| compound | space group | case | method | remark | result |
|---|---|---|---|---|---|
| diffusion of the N self-interstitial in bulk rock-salt TiN | - | - | DFT-PBEsol | not checked against measurements | migration barrier 0.77 eV |
| ZrSi2 | Cmcm | W migration by the interstitial mechanism, axes c < a < b | optB86b-vdW on r2SCAN geometries | not checked against measurements | migration barrier (within the (010) plane) 3.18 eV; upper bound on the migration barrier (in all three dimensions) 5.70 eV; solution energy at the highest saddle (against bulk W) 5.27 eV |
| OsAl | Pm-3m | Mo migration by the vacancy mechanism, on Al's site, paired with a vacancy of Al | optB86b-vdW on r2SCAN geometries | not checked against measurements; activation energies built on it missed their lab check | migration barrier (in all three dimensions) 4.77 eV; top of the highest hop in which the guest moves (above the lowest guest-vacancy pair) 4.77 eV |
| C1 Hf1 | Fm-3m | interstitial Cd diffusion | RPBE on r2SCAN geometries | not checked against measurements | migration barrier (in all three dimensions) 2.85 eV; solution energy at the highest saddle (against bulk Cd) 11.95 eV; energy of the true interstitial above the lowest form, where it takes a host atom's site 1.61 eV; migration barrier as a true interstitial, never resting on a host atom's site 1.24 eV |
| Hf | P63/mmc | interstitial Fe diffusion | DFT-r2SCAN | not checked against measurements; activation energies built on it missed their lab check | migration barrier (along [001]) 0.12 eV; migration barrier (in all three dimensions) 0.39 eV |
| Cu2O | Pn-3m | Ni migration by the interstitial mechanism, path: the lowest for long-range travel, charge +1 | DFT-r2SCAN | a doubtful electronic state; not checked against measurements | migration barrier 0.57 eV |
| diffusion of the pair of substitutional Mn and a vacancy on Si sites in bulk MnP-type NiSi | - | - | RPBE | not checked against measurements | migration barrier 1.16 eV |
| diffusion of the pair of substitutional Ni and a vacancy on Si sites in bulk C11b MoSi2 | - | - | RPBE | not checked against measurements | migration barrier 0.42 eV |
| diffusion of the interstitial N along the Σ11 (113)[1-10] symmetric tilt grain boundary in L12 Al3Sc | - | - | RPBE | not checked against measurements | migration barrier (along [1-10]) 0.88 eV; migration barrier (along [33-2]) 1.40 eV; migration barrier in the easiest direction minus the bulk's -0.03 eV; migration barrier in the easiest direction minus the bulk's, plus the segregation energy -0.60 eV |
| C1 Nb1 | Fm-3m | vacancy-mediated migration of Bi, on Nb's site, paired with a vacancy of Nb | DFT-r2SCAN | not checked against measurements; an upper bound; activation energies built on it missed their lab check | migration barrier (in all three dimensions) 3.52 eV |
| zircon (ZrSiO4) | - | interstitial Pt diffusion, path: the lowest for long-range travel along one line, charge 0 | DFT-r2SCAN | not checked against measurements | migration barrier 0.76 eV |
| Si2 Ti1 | Cmcm | vacancy-mediated migration of Hf, on Ti's site, paired with a vacancy of Ti, axes a < c < b | optB86b-vdW on r2SCAN geometries | not checked against measurements; activation energies built on it missed their lab check | migration barrier (along [001]) 5.36 eV; upper bound on the migration barrier (within the (010) plane) 6.03 eV; top of the highest hop in which the guest moves (above the lowest guest-vacancy pair) 5.35 eV |
| B2 Zr1 | P6/mmm | vacancy-mediated migration of Ag, on Zr's site, paired with a vacancy of Zr | HSE06 on r2SCAN geometries | not checked against measurements; a hybrid on so coarse a k-mesh is unreliable in a metal; activation energies built on it missed their lab check | migration barrier (within the (001) plane) 4.77 eV |
| Ti | P63/mmc | vacancy-mediated migration of Hf, on Ti's site, paired with a vacancy of Ti | DFT-r2SCAN | not checked against measurements; a structure wasn't relaxed in its final electronic state | migration barrier (within the (001) plane) 0.51 eV; upper bound on the migration barrier (in all three dimensions) 0.55 eV; top of the highest hop in which the guest moves (above the lowest guest-vacancy pair) 0.38 eV; solute-vacancy binding energy (positive if they attract) 0.10 eV |
| B2 Nb1 | P6/mmm | vacancy-mediated migration of Pt, on Nb's site, paired with a vacancy of Nb | PBEsol on r2SCAN geometries | not checked against measurements; activation energies built on it missed their lab check | migration barrier (within the (001) plane) 5.23 eV; upper bound on the migration barrier (in all three dimensions) 8.02 eV; top of the highest hop in which the guest moves (above the lowest guest-vacancy pair) 0.62 eV |
| C1 N1 Ti2 | I41/amd | Pd–vacancy pair moving on the Ti sublattice, an ordered alloy | DFT-r2SCAN | not checked against measurements; activation energies built on it missed their lab check | migration barrier (in all three dimensions) 3.73 eV; top of the highest hop in which the guest moves (above the lowest guest-vacancy pair) 1.63 eV |